Relaxed structures from a DFT study of these cases:
- N on O's site with added H near the interface of amorphous SiO2 on amorphous InGaZnO4
- N on O's site near the interface of amorphous SiO2 on amorphous InGaZnO4

They can include metastable forms and reference structures, such as a clean host or a free molecule. Learned potentials proposed many of the starting structures, and made any amorphous part.

A periodic cell (Ga20HIn20NO149Si35Zn20, charge +4), relaxed in r2SCAN:
246
Lattice="11 0 0 0 11 0 0 0 26.3236" pbc="T T T"
O 6.846 4.503 0.112
Si 9.281 10.014 0.085
Zn 8.703 2 0.164
O 7.614 10.046 0.218
Zn 0.637 5.814 0.305
O 4.448 10.392 0.288
O 9.865 0.503 0.43
O 6.668 1.866 0.374
Ga 6.117 0.118 0.619
O 1.869 2.445 0.606
O 4.582 3.699 0.641
O 1.677 7.487 0.571
O 1.732 10.353 0.679
In 5.453 5.844 0.983
O 6.961 7.31 0.992
O 9.998 8.977 1.102
O 9.748 5.821 1.165
In 0.685 0.981 1.534
O 9.175 3.092 1.715
Zn 2.926 3.748 1.812
Ga 0.919 8.803 1.818
O 1.208 4.85 1.996
In 8.819 7.454 2.049
O 5.929 10.975 2.422
Ga 10.543 4.044 2.455
Zn 4.36 9.702 2.603
O 4.361 5.636 2.697
Zn 7.846 2.599 2.917
O 2.558 8.765 2.873
O 10.907 7.706 3.115
O 0.388 10.531 3.079
O 0.43 2.398 3.204
O 3.332 0.241 3.287
O 3.377 3.016 3.606
O 6.154 3.06 3.552
Zn 3.657 7.253 3.582
O 8.124 8.686 3.626
Zn 0.814 6.06 3.654
Zn 7.331 10.43 3.674
In 4.872 1.454 3.773
Ga 5.497 4.754 3.895
O 7.055 5.755 3.908
O 8.358 1.085 3.981
O 10.191 4.971 4.001
Ga 1.982 10.327 4.062
O 5.089 8.447 4.207
Ga 1.854 2.614 4.512
In 10.357 0.996 4.584
O 2.354 6.414 4.774
Zn 6.814 7.547 4.828
In 9.871 8.415 4.841
O 5.998 0.135 5.073
O 1.46 0.958 5.298
In 8.545 4.994 5.283
O 4.747 4.962 5.555
O 1.938 9.384 5.621
O 9.757 10.302 5.696
O 9.824 2.76 5.792
O 1.638 3.918 5.817
O 8.539 7.058 5.838
Zn 5.014 9.537 5.848
In 7.262 1.43 6.127
Ga 1.856 7.665 6.122
Ga 2.993 5.171 6.184
O 0.081 7.385 6.2
O 7.284 3.693 6.385
H 10.061 10.573 6.604
N 9.234 1.823 6.79
Zn 0.018 3.895 6.844
O 5.336 2.129 6.93
O 6.189 8.276 6.946
Ga 5.475 4.003 7.004
O 3.937 10.362 7.189
O 9.486 5.055 7.34
O 2.861 6.732 7.313
In 1.838 10.76 7.252
Ga 9.821 6.895 7.469
O 3.666 4.238 7.731
O 7.243 0.026 7.895
Ga 4.471 0.91 7.919
O 10.964 0.219 7.952
O 9.206 2.465 8.05
Ga 7.392 9.162 8.034
O 6.315 5.144 8.227
Zn 5.479 6.871 8.161
O 9.073 8.435 8.194
Ga 7.974 4.059 8.322
O 2.736 1.438 8.468
Ga 2.55 3.276 8.725
O 1.495 9.132 8.698
O 0.705 3.57 8.777
Zn 10.492 9.549 8.767
O 0.17 6.547 8.891
Zn 10.789 1.726 9.142
In 2.204 7.225 9.345
Ga 6.964 0.923 9.48
O 6.938 2.792 9.576
O 4.391 7.634 9.556
O 5.075 0.559 9.678
Ga 10.69 4.978 9.653
O 6.889 8.995 9.837
O 8.847 4.836 9.894
In 4.939 9.466 10.317
O 3.401 3.187 10.418
Zn 5.38 3.733 10.394
Zn 1.277 9.83 10.565
O 1.013 0.876 10.729
O 3.038 5.842 10.721
O 10.138 10.012 10.673
In 3.104 1.155 10.828
O 6.048 5.511 10.89
O 7.719 0.417 11.062
O 9.813 2.314 11.249
O 3.217 10.145 11.241
O 0.458 4.921 11.341
Ga 7.848 5.635 11.281
Ga 4.611 6.541 11.332
O 1.535 8.082 11.363
In 8.306 9.304 11.357
Zn 2.365 4.351 11.64
Ga 10.434 0.617 11.699
O 8.604 7.206 11.804
In 7.792 2.351 11.899
O 5.662 2.61 12.134
O 4.894 8.223 12.185
Zn 10.398 3.772 12.514
In 0.449 6.774 12.531
O 7.837 4.339 12.639
O 3.303 1.513 12.912
In 2.837 8.897 13.011
O 4.53 5.608 13.176
Si 4.907 1.699 13.332
O 9.929 10.839 13.259
O 7.513 9.364 13.374
O 5.672 0.306 13.461
O 2.305 4.298 13.603
O 10.287 5.42 13.646
O 10.432 8.253 13.602
O 2.276 6.914 13.702
Ga 5.85 8.623 13.742
Zn 8.615 7.604 13.779
O 1.384 10.09 13.823
O 0.011 2.463 13.878
In 6.07 4.291 13.913
O 8.335 1.876 14.021
Si 3.169 5.621 14.104
Si 10.839 9.755 14.089
Zn 7.461 0.145 14.226
In 2.11 2.373 14.42
O 6.722 7.144 14.45
O 4.852 2.721 14.569
O 4.286 9.032 14.667
Si 9.681 2.323 14.865
Si 9.963 5.269 15.227
O 9.389 3.791 15.484
O 3.593 5.589 15.648
O 8.831 6.406 15.593
O 10.286 9.786 15.624
O 6.633 4.872 15.759
Si 7.183 6.348 15.826
O 10.057 1.336 16.069
O 0.303 5.552 16.06
Si 4.266 9.646 16.203
O 2.059 1.997 16.336
O 5.576 10.591 16.265
O 7.989 10.863 16.439
O 2.943 10.497 16.487
Si 9.632 10.875 16.608
O 6.795 7.193 17.13
O 4.426 3.646 17.175
Si 3.701 5.067 17.191
Si 6.631 0.194 17.333
Si 2.599 0.864 17.333
O 4.474 8.463 17.259
O 6.402 1.782 17.493
Si 0.677 5.493 17.635
O 2.197 4.964 17.77
Si 5.448 7.412 18.016
O 3.938 1.3 18.144
Si 5.046 2.482 18.084
O 4.594 6.053 18.112
O 10.036 10.618 18.13
O 0.558 6.991 18.235
O 1.473 0.535 18.426
O 10.631 4.522 18.384
O 6.597 10.468 18.768
Si 10.995 0.568 19.05
O 10.273 2.002 19.016
O 5.957 8.009 19.435
O 5.4 3.099 19.535
Si 10.403 3.486 19.605
O 2.583 8.063 19.566
Si 1.113 7.386 19.695
Si 5.942 9.564 19.953
O 4.377 9.887 20.217
O 9.059 3.863 20.436
O 3.148 4.154 20.453
O 0.149 8.429 20.462
O 0.102 0.042 20.561
O 0.679 3.499 20.597
O 1.239 6.042 20.575
Si 4.708 3.905 20.741
Si 3.319 8.817 20.802
O 5.367 5.377 20.97
Si 1.735 4.601 21.076
Si 0.596 9.723 21.341
O 6.682 9.798 21.359
O 2.19 9.637 21.621
O 4.008 7.662 21.729
Si 8.748 3.976 22.01
O 4.848 3.032 22.095
Si 4.988 6.442 22.128
O 8.509 5.52 22.435
O 7.457 3.12 22.456
O 6.368 7.084 22.649
O 1.847 4.715 22.694
O 10.091 3.52 22.8
O 8.824 8.122 22.755
O 10.887 9.749 22.781
Si 6.782 10.449 22.849
O 6.077 0.897 22.93
Si 6.067 2.497 22.997
Si 7.902 6.847 23.067
O 8.382 10.698 23.075
O 4.301 5.575 23.349
Si 9.425 9.501 23.357
Si 2.876 5.018 23.888
O 6.155 9.555 24.043
Si 10.474 3.488 24.356
O 5.755 2.97 24.53
O 0.606 2.36 24.634
O 7.816 6.729 24.711
O 2.912 3.632 24.764
O 2.36 6.245 24.858
O 9.591 9.398 24.964
O 2.788 0.857 25.07
O 9.022 3.185 25.081
O 10.805 4.934 25.065
O 2.831 9.039 25.059
Si 2.091 2.33 25.301
In 6.476 8.258 25.521
Si 2.85 7.548 25.721
In 8.716 5.193 25.819
Si 2.955 10.447 25.892
Si 5.873 3.217 26.107
O 4.436 7.293 26.144

A periodic cell (Ga20HIn20NO149Si35Zn20, charge +5, net moment 1 μB), relaxed in r2SCAN:
246
Lattice="11 0 0 0 11 0 0 0 26.3236" pbc="T T T"
O 6.848 4.463 0.136
Si 9.287 9.977 0.095
Zn 8.704 1.952 0.171
O 7.621 10 0.229
O 6.667 1.823 0.344
O 4.433 10.328 0.335
Zn 0.607 5.756 0.373
O 9.865 0.46 0.478
Ga 6.123 0.076 0.593
O 1.867 2.429 0.631
O 4.582 3.654 0.649
O 1.656 7.425 0.577
O 1.713 10.302 0.682
In 5.431 5.806 0.959
O 6.929 7.282 0.992
O 9.992 8.921 1.106
O 9.705 5.75 1.243
In 0.709 0.94 1.541
O 9.176 2.992 1.768
Zn 2.919 3.736 1.832
Ga 0.885 8.735 1.814
O 1.158 4.792 2.075
In 8.777 7.432 2.056
O 5.942 10.993 2.406
Ga 10.516 3.963 2.526
Zn 4.343 9.681 2.513
O 4.313 5.593 2.666
Zn 7.819 2.57 2.947
O 2.528 8.714 2.855
O 10.85 7.654 3.143
O 0.399 10.465 3.077
O 3.3 0.216 3.197
O 0.407 2.307 3.281
O 3.359 2.991 3.626
O 6.13 3.042 3.556
Zn 3.624 7.218 3.553
O 8.086 8.701 3.611
In 4.837 1.427 3.728
Zn 0.727 6.017 3.719
Zn 7.292 10.434 3.687
Ga 5.456 4.733 3.861
O 6.993 5.786 3.885
Ga 2.018 10.254 4.037
O 10.172 4.79 4.149
O 8.322 1.125 4.15
O 5.032 8.449 4.176
Ga 1.857 2.555 4.549
In 10.379 0.809 4.552
O 2.342 6.351 4.764
Zn 6.764 7.602 4.799
In 9.848 8.516 4.848
O 5.936 0.11 5.059
O 1.54 0.878 5.317
In 8.44 5.086 5.271
O 4.757 4.938 5.539
O 2.071 9.33 5.617
O 8.504 7.109 5.832
Zn 4.929 9.53 5.832
O 9.888 10.291 5.824
O 1.669 3.865 5.864
In 7.229 1.389 6.1
O 0.057 7.326 6.132
Ga 1.829 7.616 6.082
O 10.126 2.386 6.176
Ga 3.014 5.15 6.185
O 7.355 3.59 6.346
Zn 0.041 4.02 6.822
O 5.315 2.126 6.884
O 6.176 8.329 6.914
N 9.192 1.894 6.994
Ga 5.505 3.987 6.975
In 1.851 10.743 7.206
H 10.336 0.246 7.281
O 9.458 5.046 7.297
O 2.824 6.713 7.31
O 3.95 10.344 7.268
Ga 9.784 6.917 7.417
O 3.719 4.251 7.751
O 7.244 0.088 7.878
Ga 4.445 0.942 7.915
O 6.399 5.245 8.037
Ga 7.383 9.213 7.997
O 10.946 0.323 8.054
Zn 5.475 6.916 8.125
O 9.2 2.467 8.209
O 9.039 8.433 8.199
Ga 7.946 4.137 8.346
O 2.693 1.453 8.44
Ga 2.553 3.299 8.704
O 1.443 9.197 8.681
O 0.71 3.641 8.799
Zn 10.473 9.495 8.778
O 0.141 6.596 8.852
In 2.19 7.258 9.32
Zn 10.829 1.884 9.357
Ga 6.945 1.002 9.466
O 6.86 2.871 9.457
O 4.374 7.665 9.515
O 5.063 0.615 9.674
Ga 10.687 5.053 9.668
O 6.878 9.068 9.805
O 8.844 4.876 9.891
In 4.922 9.501 10.267
O 3.367 3.199 10.414
Zn 5.349 3.728 10.428
Zn 1.259 9.847 10.59
O 1.004 0.904 10.749
O 3.029 5.862 10.684
O 10.124 10.039 10.667
In 3.111 1.177 10.841
O 6.03 5.534 10.785
O 7.724 0.479 11.03
O 3.205 10.162 11.216
O 9.814 2.333 11.272
O 0.445 4.962 11.349
Ga 7.811 5.656 11.273
Ga 4.604 6.563 11.288
O 1.532 8.088 11.337
In 8.272 9.345 11.356
Zn 2.357 4.384 11.626
Ga 10.426 0.621 11.733
O 8.546 7.237 11.788
In 7.787 2.331 12.005
O 5.652 2.592 12.084
O 4.896 8.24 12.152
Zn 10.415 3.8 12.54
O 7.784 4.359 12.63
In 0.467 6.795 12.554
O 3.303 1.527 12.922
In 2.857 8.92 13.002
O 4.53 5.626 13.134
Si 4.91 1.736 13.323
O 9.906 10.842 13.271
O 7.5 9.381 13.381
O 5.692 0.36 13.485
O 2.296 4.329 13.585
O 10.422 8.264 13.592
O 10.271 5.447 13.652
O 2.293 6.942 13.697
Ga 5.855 8.597 13.723
Zn 8.611 7.607 13.762
O 1.371 10.1 13.768
O 0.01 2.475 13.884
In 6.069 4.365 13.963
O 8.338 1.874 14.064
Si 3.18 5.64 14.085
Si 10.836 9.762 14.087
Zn 7.424 0.135 14.339
In 2.118 2.41 14.43
O 6.725 7.111 14.423
O 4.851 2.786 14.536
O 4.307 9.045 14.652
Si 9.69 2.338 14.892
Si 9.966 5.294 15.243
O 9.395 3.812 15.491
O 3.632 5.588 15.618
O 8.841 6.44 15.606
O 10.311 9.798 15.627
O 6.659 4.898 15.81
Si 7.197 6.381 15.842
O 10.076 1.345 16.084
O 0.313 5.569 16.063
Si 4.282 9.667 16.192
O 2.07 2.038 16.342
O 5.615 10.581 16.265
O 2.97 10.548 16.435
O 8.01 10.868 16.452
Si 9.658 10.879 16.623
O 6.786 7.274 17.102
O 4.454 3.654 17.157
Si 3.728 5.074 17.173
Si 2.616 0.889 17.322
O 4.447 8.489 17.26
Si 6.648 0.195 17.356
O 6.419 1.785 17.49
Si 0.699 5.497 17.639
O 2.223 4.972 17.742
Si 5.441 7.447 18.009
O 3.956 1.315 18.137
Si 5.067 2.497 18.081
O 4.62 6.068 18.084
O 10.058 10.611 18.14
O 0.584 6.99 18.249
O 1.492 0.53 18.403
O 10.661 4.514 18.384
O 6.603 10.479 18.792
O 10.294 1.995 19.01
Si 0.023 0.565 19.053
O 5.954 8.022 19.432
O 5.423 3.124 19.524
Si 10.43 3.477 19.607
O 2.606 8.042 19.601
Si 1.129 7.376 19.717
Si 5.945 9.568 19.975
O 4.381 9.889 20.241
O 9.092 3.853 20.446
O 3.172 4.178 20.446
O 0.164 8.428 20.472
O 0.145 0.043 20.561
O 0.709 3.477 20.593
O 1.235 6.028 20.593
Si 4.731 3.921 20.738
Si 3.334 8.809 20.833
O 5.394 5.388 20.988
Si 1.752 4.588 21.079
Si 0.612 9.721 21.351
O 6.684 9.778 21.385
O 2.202 9.623 21.651
O 4.036 7.665 21.765
Si 8.77 3.965 22.018
O 4.867 3.031 22.081
Si 5.003 6.435 22.16
O 8.52 5.51 22.436
O 7.478 3.106 22.46
O 1.862 4.673 22.698
O 6.375 7.069 22.719
O 10.106 3.517 22.826
O 8.83 8.114 22.773
O 10.885 9.759 22.78
O 6.078 0.893 22.933
Si 6.778 10.444 22.871
Si 6.079 2.494 22.991
Si 7.925 6.829 23.088
O 8.377 10.686 23.106
O 4.308 5.55 23.363
Si 9.433 9.496 23.367
Si 2.882 4.984 23.892
O 6.138 9.576 24.084
Si 10.481 3.459 24.382
O 5.758 2.975 24.522
O 0.611 2.328 24.66
O 7.858 6.707 24.737
O 2.918 3.602 24.78
O 2.348 6.209 24.851
O 9.621 9.39 24.972
O 2.801 0.828 25.111
O 9.028 3.149 25.104
O 10.806 4.897 25.117
O 2.814 9 25.07
Si 2.098 2.304 25.322
In 6.471 8.214 25.502
Si 2.828 7.503 25.719
In 8.716 5.155 25.846
Si 2.943 10.401 25.906
Si 5.874 3.183 26.102
O 4.415 7.259 26.143

A periodic cell (Ga20HIn20NO149Si35Zn20, charge +6), relaxed in HSE06:
246
Lattice="11 0 0 0 11 0 0 0 26.3236" pbc="T T T"
Zn 8.668 1.929 0.107
O 6.847 4.443 0.132
Si 9.268 9.954 0.061
O 7.614 9.975 0.228
O 6.631 1.799 0.291
Zn 0.623 5.736 0.301
O 4.393 10.336 0.335
O 9.844 0.44 0.421
Ga 6.104 0.049 0.544
O 1.842 2.392 0.561
O 4.574 3.66 0.608
O 1.657 7.415 0.553
O 1.696 10.29 0.654
In 5.419 5.79 0.914
O 6.934 7.251 0.933
O 9.988 8.909 1.079
O 9.681 5.703 1.222
In 0.664 0.933 1.454
O 9.143 2.946 1.728
Zn 2.887 3.675 1.759
Ga 0.884 8.72 1.764
O 1.129 4.769 2.017
In 8.769 7.422 1.975
Ga 10.439 4.007 2.437
O 5.945 10.995 2.368
Zn 4.328 9.683 2.475
O 4.342 5.609 2.64
O 2.504 8.71 2.831
Zn 7.793 2.537 2.914
O 0.371 10.478 3.019
O 10.848 7.619 3.102
O 0.381 2.321 3.192
O 3.331 0.16 3.282
Zn 3.617 7.215 3.529
O 3.327 2.947 3.557
O 6.116 3.017 3.551
Zn 0.743 5.963 3.648
O 8.102 8.665 3.576
Zn 7.29 10.413 3.644
In 4.834 1.414 3.702
Ga 5.44 4.709 3.826
O 6.985 5.735 3.896
Ga 1.974 10.229 3.999
O 10.128 4.767 4.107
O 8.335 1.131 4.165
O 5.033 8.431 4.163
In 10.379 0.832 4.409
Ga 1.819 2.556 4.481
O 2.325 6.348 4.738
Zn 6.747 7.558 4.736
In 9.819 8.338 4.802
O 5.967 0.104 5.015
O 1.425 0.889 5.238
In 8.423 5.05 5.265
O 4.727 4.877 5.498
O 1.844 9.304 5.572
O 9.725 10.244 5.637
O 1.643 3.874 5.805
O 8.465 7.057 5.842
Zn 4.973 9.547 5.803
In 7.176 1.377 6.103
O 0.017 7.266 6.146
Ga 1.79 7.583 6.06
O 10.143 2.353 6.231
Ga 3.005 5.14 6.153
O 7.379 3.535 6.373
H 10.089 10.456 6.524
O 5.258 2.112 6.836
Ga 5.484 3.963 6.949
Zn 0.098 4.082 6.878
N 9.245 1.943 6.997
O 6.162 8.395 6.952
O 3.866 10.425 7.108
In 1.807 10.689 7.162
O 9.419 4.993 7.312
O 2.801 6.708 7.287
Ga 9.771 6.891 7.467
O 3.714 4.261 7.724
O 10.936 0.231 7.832
O 7.287 0.128 7.873
Ga 4.369 0.957 7.893
O 6.355 5.317 7.917
Ga 7.382 9.244 8.034
Zn 5.407 6.972 8.098
O 9.057 8.473 8.135
O 9.304 2.296 8.164
Ga 7.845 4.283 8.374
O 2.634 1.5 8.451
O 1.442 9.171 8.723
Ga 2.605 3.356 8.761
O 0.734 3.615 8.808
O 0.129 6.499 8.841
Zn 10.454 9.59 8.777
Zn 0.329 1.637 9.066
O 6.821 2.912 9.293
In 2.163 7.26 9.328
Ga 6.932 1.047 9.466
O 4.353 7.708 9.527
O 5.048 0.6 9.611
Ga 10.666 4.989 9.729
O 6.896 9.132 9.839
O 8.805 4.916 9.9
In 4.938 9.508 10.319
O 3.38 3.197 10.451
Zn 5.397 3.727 10.469
O 3.036 5.85 10.635
Zn 1.26 9.833 10.63
O 10.111 10.085 10.647
O 6.024 5.56 10.731
O 1.033 0.917 10.767
In 3.149 1.19 10.92
O 7.732 0.539 11.018
Ga 7.779 5.677 11.32
Ga 4.594 6.574 11.268
O 3.233 10.185 11.259
O 9.744 2.415 11.431
O 0.447 4.979 11.39
O 1.555 8.078 11.373
In 8.279 9.405 11.408
Ga 10.379 0.704 11.657
Zn 2.369 4.416 11.652
O 8.478 7.275 11.813
O 5.65 2.479 11.979
In 7.777 2.294 12.179
O 4.9 8.235 12.17
Zn 10.438 3.814 12.619
In 0.487 6.812 12.608
O 7.678 4.377 12.661
O 3.325 1.576 12.984
In 2.872 8.933 13.045
O 4.534 5.65 13.119
O 9.935 10.873 13.201
Si 4.945 1.787 13.326
O 7.491 9.403 13.418
O 5.722 0.423 13.548
O 2.317 4.343 13.608
O 10.424 8.307 13.568
O 10.251 5.485 13.682
O 2.31 6.954 13.727
Ga 5.87 8.573 13.74
Zn 8.625 7.631 13.783
O 1.385 10.111 13.771
O 0.026 2.516 13.991
In 6.095 4.509 14.077
Si 3.203 5.653 14.094
Si 10.837 9.81 14.052
O 8.356 1.859 14.182
Zn 7.383 0.129 14.485
In 2.102 2.43 14.468
O 4.952 2.883 14.483
O 6.741 7.106 14.474
O 4.343 9.077 14.669
Si 9.703 2.368 14.982
Si 9.978 5.329 15.281
O 9.387 3.857 15.531
O 3.706 5.596 15.608
O 10.298 9.861 15.585
O 8.883 6.499 15.651
O 6.716 4.96 15.923
Si 7.25 6.441 15.922
O 0.343 5.588 16.068
O 10.096 1.384 16.174
Si 4.32 9.694 16.212
O 5.666 10.593 16.302
O 2.138 2.064 16.369
O 3.019 10.582 16.453
O 8.043 10.878 16.531
Si 9.692 10.897 16.654
O 6.833 7.365 17.148
O 4.492 3.671 17.159
Si 3.779 5.097 17.171
O 4.468 8.512 17.274
Si 6.675 0.214 17.419
Si 2.665 0.915 17.351
O 6.455 1.804 17.526
Si 0.739 5.511 17.642
O 2.27 5.016 17.721
Si 5.466 7.485 18.033
Si 5.103 2.526 18.098
O 4.673 6.092 18.073
O 10.14 10.585 18.145
O 4.002 1.34 18.163
O 0.599 6.996 18.26
O 1.544 0.557 18.43
O 10.718 4.5 18.366
O 6.603 10.507 18.851
O 10.322 1.981 19.014
Si 0.072 0.564 19.065
O 5.446 3.173 19.53
O 5.949 8.047 19.466
Si 10.454 3.47 19.586
O 2.606 8.052 19.629
Si 1.132 7.385 19.73
Si 5.934 9.587 20.016
O 4.372 9.902 20.278
O 9.1 3.853 20.393
O 3.176 4.198 20.447
O 0.168 8.431 20.486
O 0.181 0.047 20.573
O 0.717 3.478 20.589
O 1.232 6.031 20.595
Si 4.732 3.945 20.741
Si 3.329 8.817 20.862
O 5.391 5.409 21.009
Si 1.751 4.594 21.072
Si 0.617 9.721 21.365
O 6.668 9.781 21.427
O 2.198 9.615 21.69
O 4.035 7.677 21.792
Si 8.756 3.972 21.956
O 4.862 3.035 22.067
Si 4.991 6.444 22.179
O 7.473 3.108 22.408
O 8.486 5.519 22.35
O 1.85 4.676 22.69
O 8.806 8.118 22.736
O 10.084 3.541 22.782
O 6.354 7.071 22.777
O 10.87 9.761 22.783
O 6.08 0.91 22.949
Si 6.771 10.462 22.896
Si 6.083 2.508 22.964
Si 7.926 6.82 23.051
O 8.37 10.688 23.125
Si 9.417 9.486 23.349
O 4.29 5.551 23.368
Si 2.874 4.963 23.879
O 6.136 9.618 24.132
Si 10.467 3.45 24.328
O 5.775 3.014 24.487
O 0.596 2.316 24.592
O 2.912 3.567 24.74
O 7.902 6.68 24.701
O 2.341 6.166 24.87
O 9.59 9.339 24.953
O 2.771 0.792 25.059
O 9.024 3.133 25.059
O 10.784 4.877 25.083
O 2.809 8.977 25.05
Si 2.079 2.271 25.252
In 6.492 8.164 25.435
Si 2.831 7.483 25.699
In 8.707 5.118 25.807
Si 2.923 10.383 25.874
Si 5.865 3.179 26.069
O 4.417 7.244 26.114

A periodic cell (Ga20HIn20NO149Si35Zn20, charge +5, net moment 1 μB), relaxed in HSE06:
246
Lattice="11 0 0 0 11 0 0 0 26.3236" pbc="T T T"
Zn 8.692 1.988 0.143
O 6.844 4.49 0.122
Si 9.284 10.007 0.064
O 7.626 10.032 0.21
O 6.652 1.849 0.328
Zn 0.589 5.792 0.332
O 4.433 10.376 0.308
O 9.864 0.492 0.423
Ga 6.119 0.1 0.581
O 1.85 2.422 0.591
O 4.578 3.694 0.614
O 1.662 7.451 0.557
O 1.729 10.325 0.677
In 5.427 5.827 0.941
O 6.917 7.313 0.961
O 10.003 8.976 1.09
O 9.688 5.819 1.167
In 0.685 0.948 1.493
O 9.17 3.029 1.74
Zn 2.91 3.713 1.79
Ga 0.909 8.758 1.795
O 1.143 4.806 2.026
In 8.778 7.483 1.977
O 5.963 10.998 2.392
Ga 10.522 3.966 2.505
Zn 4.382 9.68 2.561
O 4.343 5.622 2.658
Zn 7.826 2.582 2.934
O 2.529 8.735 2.854
O 10.867 7.668 3.107
O 0.397 10.515 3.059
O 0.424 2.34 3.222
O 3.372 0.175 3.309
O 6.125 3.042 3.521
O 3.361 2.964 3.575
Zn 3.618 7.224 3.559
O 8.117 8.695 3.579
In 4.873 1.429 3.746
Zn 0.745 6.012 3.666
Zn 7.342 10.454 3.657
Ga 5.452 4.726 3.851
O 6.995 5.751 3.893
Ga 2.002 10.265 4.038
O 8.367 1.141 4.116
O 10.151 4.821 4.1
O 5.049 8.439 4.178
In 10.405 0.888 4.505
Ga 1.87 2.566 4.519
Zn 6.771 7.569 4.747
O 2.326 6.368 4.76
In 9.833 8.384 4.813
O 6.013 0.115 5.044
O 1.492 0.898 5.263
In 8.445 5.072 5.273
O 4.734 4.907 5.521
O 1.886 9.332 5.606
O 9.731 10.272 5.67
O 1.659 3.877 5.825
O 8.478 7.089 5.822
Zn 5.007 9.546 5.83
In 7.243 1.392 6.124
O 10.107 2.38 6.142
Ga 1.801 7.611 6.087
Ga 3.004 5.148 6.183
O 0.025 7.327 6.161
O 7.355 3.579 6.323
H 10.09 10.505 6.563
O 5.302 2.116 6.845
Zn 0.046 3.982 6.843
N 9.201 1.881 6.97
Ga 5.505 3.976 6.962
O 6.172 8.344 6.961
O 3.903 10.404 7.137
In 1.831 10.725 7.214
O 9.447 5.033 7.286
O 2.782 6.698 7.307
Ga 9.789 6.893 7.47
O 3.716 4.245 7.737
O 7.25 0.083 7.889
O 10.941 0.214 7.854
Ga 4.431 0.942 7.892
O 6.406 5.237 8.005
Ga 7.382 9.214 8.036
O 9.248 2.429 8.174
Zn 5.496 6.91 8.154
O 9.055 8.452 8.162
Ga 7.946 4.118 8.337
O 2.697 1.464 8.451
Ga 2.575 3.307 8.724
O 1.462 9.154 8.72
O 0.724 3.605 8.794
Zn 10.464 9.573 8.765
O 0.133 6.528 8.87
Zn 0.003 1.694 9.093
In 2.173 7.244 9.332
O 6.824 2.855 9.357
Ga 6.938 1 9.478
O 4.372 7.669 9.527
O 5.053 0.572 9.634
Ga 10.682 4.985 9.699
O 6.877 9.076 9.837
O 8.83 4.864 9.891
In 4.917 9.49 10.298
O 3.368 3.189 10.427
Zn 5.378 3.709 10.424
Zn 1.251 9.824 10.602
O 0.986 0.902 10.711
O 3.025 5.862 10.68
O 10.103 10.042 10.656
In 3.096 1.172 10.845
O 6.018 5.533 10.763
O 7.731 0.49 11.034
O 3.211 10.171 11.242
Ga 7.793 5.641 11.277
Ga 4.599 6.562 11.28
O 9.759 2.369 11.385
O 0.449 4.959 11.375
O 1.54 8.079 11.379
In 8.27 9.352 11.378
Zn 2.365 4.387 11.634
Ga 10.383 0.654 11.669
O 8.488 7.236 11.801
O 5.655 2.509 12.005
In 7.78 2.297 12.103
O 4.887 8.23 12.168
Zn 10.432 3.789 12.579
O 7.71 4.357 12.644
In 0.482 6.789 12.589
O 3.306 1.553 12.925
In 2.856 8.915 13.022
O 4.537 5.639 13.141
O 9.95 10.857 13.232
Si 4.92 1.754 13.297
O 7.489 9.387 13.391
O 5.69 0.385 13.519
O 2.316 4.325 13.597
O 10.418 8.276 13.575
O 10.259 5.452 13.67
O 2.3 6.935 13.721
Ga 5.859 8.579 13.731
Zn 8.613 7.606 13.766
O 1.387 10.076 13.81
O 0.026 2.495 13.956
In 6.081 4.43 14.015
O 8.352 1.851 14.129
Si 3.192 5.637 14.093
Si 10.838 9.774 14.07
Zn 7.393 0.126 14.401
In 2.114 2.408 14.432
O 4.899 2.831 14.481
O 6.737 7.122 14.472
O 4.322 9.056 14.661
Si 9.7 2.34 14.939
Si 9.969 5.295 15.262
O 9.387 3.82 15.514
O 3.66 5.583 15.619
O 8.863 6.452 15.632
O 10.285 9.817 15.602
O 6.681 4.925 15.858
Si 7.227 6.401 15.887
O 10.085 1.354 16.134
O 0.323 5.561 16.068
Si 4.301 9.666 16.201
O 2.124 2.024 16.333
O 5.631 10.586 16.283
O 2.991 10.534 16.469
O 8.018 10.871 16.492
Si 9.666 10.878 16.634
O 6.827 7.288 17.15
O 4.465 3.656 17.164
Si 3.749 5.08 17.174
Si 2.638 0.887 17.332
O 4.48 8.483 17.258
Si 6.653 0.201 17.382
O 6.427 1.789 17.511
Si 0.714 5.495 17.64
O 2.242 4.991 17.736
Si 5.463 7.45 18.024
Si 5.073 2.501 18.091
O 4.642 6.073 18.081
O 10.091 10.595 18.14
O 3.97 1.318 18.151
O 0.58 6.985 18.249
O 1.504 0.553 18.409
O 10.687 4.499 18.379
O 6.598 10.486 18.813
O 10.295 1.984 19.024
Si 0.038 0.563 19.053
O 5.421 3.129 19.532
O 5.95 8.031 19.451
Si 10.431 3.472 19.601
O 2.593 8.056 19.597
Si 1.126 7.377 19.713
Si 5.936 9.576 19.987
O 4.373 9.89 20.252
O 9.084 3.861 20.417
O 3.158 4.153 20.452
O 0.161 8.418 20.478
O 0.158 0.034 20.558
O 0.696 3.482 20.6
O 1.247 6.026 20.578
Si 4.717 3.914 20.741
Si 3.324 8.811 20.832
O 5.367 5.385 20.982
Si 1.745 4.588 21.076
Si 0.611 9.713 21.35
O 6.676 9.801 21.389
O 2.196 9.616 21.659
O 4.018 7.661 21.756
Si 8.756 3.978 21.986
O 4.863 3.024 22.079
Si 4.986 6.436 22.146
O 7.47 3.117 22.431
O 8.501 5.522 22.398
O 1.851 4.694 22.691
O 6.36 7.074 22.689
O 10.088 3.536 22.796
O 8.815 8.121 22.751
O 10.878 9.754 22.774
Si 6.78 10.459 22.871
O 6.089 0.908 22.953
Si 6.083 2.506 22.983
Si 7.908 6.837 23.054
O 8.379 10.691 23.098
O 4.296 5.558 23.353
Si 9.424 9.495 23.352
Si 2.872 4.999 23.882
O 6.147 9.582 24.074
Si 10.47 3.485 24.348
O 5.772 3.007 24.506
O 0.597 2.351 24.623
O 7.837 6.712 24.7
O 2.902 3.612 24.759
O 2.348 6.225 24.842
O 9.605 9.384 24.956
O 2.776 0.836 25.076
O 9.024 3.179 25.075
O 10.792 4.919 25.077
O 2.82 9.019 25.061
Si 2.08 2.311 25.284
In 6.467 8.219 25.473
Si 2.832 7.522 25.703
In 8.706 5.173 25.803
Si 2.948 10.424 25.889
Si 5.872 3.213 26.085
O 4.416 7.27 26.122
